[r2SCAN] YTiFe4 (F-43m): magnetisation = 0.89 T, spin polarisation at Fermi level = -30 %
[r²SCAN shifted to the HSE06 gap] LiAm(CO3)2 (C2/c): refractive index at 589 nm (along c) = 1.65, refractive index at 589 nm (along b) = 1.80, refractive index at 589 nm (perpendicular to the bc plane) = 1.83